Calculated properties

DFT (r2SCAN) gives layered lithium niobite an energy of the next band above the CBM at the same k-point, relative to the CBM of 0.00 eV, a minimum splitting between the top two valence bands near the VBM of 0.18 eV, a m$_{h}$* along the lightest direction of 0.54 m0, a largest principal effective mass of holes of 2.00 m0, an abs(E$_{v}$↑ − E$_{v}$↓) of 0.00 eV and an energy separation between the highest and second-highest valence bands at the VBM k-point of 0.44 eV.

r2SCAN+rVV10 predicts that O3-sodium cobalt oxide (space group R$\bar{3}$m) has an energy of the next band above the CBM at the same k-point, relative to the CBM of 0.88 eV, a minimum splitting between the top two valence bands near the VBM of 0.44 eV, a m$_{h}$* along the lightest direction of 4.47 m0, a largest principal effective mass of holes of 4.53 m0, an abs(E$_{v}$↑ − E$_{v}$↓) of 0.00 eV and an energy separation between the highest and second-highest valence bands at the VBM k-point of 0.71 eV.

DFT (r2SCAN) gives CuMg2GaS4 (space group I-42m) an energy of the next band above the CBM at the same k-point, relative to the CBM of 0.70 eV, a minimum splitting between the top two valence bands near the VBM of 0.01 eV, a m$_{h}$* along the lightest direction of 3.45 m0, a largest principal effective mass of holes of 4.38 m0, an abs(E$_{v}$↑ − E$_{v}$↓) of 0.00 eV and an energy separation between the highest and second-highest valence bands at the VBM k-point of 0.09 eV.

DFT (r2SCAN) predicts that Sr3In2O6 (space group I4/mmm) has an energy of the next band above the CBM at the same k-point, relative to the CBM of 2.08 eV, a minimum splitting between the top two valence bands near the VBM of 0.05 eV, a m$_{h}$* along the lightest direction of 0.62 m0, an abs(E$_{v}$↑ − E$_{v}$↓) of 0.00 eV and an energy separation between the highest and second-highest valence bands at the VBM k-point of 0.05 eV.

DFT (r2SCAN) predicts that hexagonal Al2 Au1 Cu1 O4 (space group P$\bar{6}$m2) has an energy of the next band above the CBM at the same k-point, relative to the CBM of 1.90 eV, a minimum splitting between the top two valence bands near the VBM of 0.18 eV, a m$_{h}$* along the lightest direction of 0.58 m0, a largest principal effective mass of holes of 7.25 m0, an abs(E$_{v}$↑ − E$_{v}$↓) of 0.00 eV and an energy separation between the highest and second-highest valence bands at the VBM k-point of 0.28 eV.

DFT (r2SCAN) predicts that HP-bismuth oxide has an energy of the next band above the CBM at the same k-point, relative to the CBM of 0.41 eV, a minimum splitting between the top two valence bands near the VBM of 0.00 eV, a m$_{h}$* along the lightest direction of 0.78 m0, a largest principal effective mass of holes of 6.01 m0, an abs(E$_{v}$↑ − E$_{v}$↓) of 0.00 eV and an energy separation between the highest and second-highest valence bands at the VBM k-point of 0.38 eV.

DFT (r2SCAN) gives cubic ordered Cd$_{0.25}$Zn$_{0.75}$Se (space group P$\bar{4}$3m) an energy of the next band above the CBM at the same k-point, relative to the CBM of 1.84 eV, a minimum splitting between the top two valence bands near the VBM of 0.00 eV, a m$_{h}$* along the lightest direction of 0.75 m0, a largest principal effective mass of holes of 0.75 m0, an abs(E$_{v}$↑ − E$_{v}$↓) of 0.00 eV and an energy separation between the highest and second-highest valence bands at the VBM k-point of 0.00 eV.

r2SCAN+rVV10 gives monoclinic Ca2 Dy1 O6 Ru1 (space group C2/m) an energy of the next band above the CBM at the same k-point, relative to the CBM of 0.40 eV, a minimum splitting between the top two valence bands near the VBM of 0.10 eV, a m$_{h}$* along the lightest direction of 3.01 m0, a largest principal effective mass of holes of 5.43 m0, an abs(E$_{v}$↑ − E$_{v}$↓) of 0.00 eV and an energy separation between the highest and second-highest valence bands at the VBM k-point of 0.25 eV.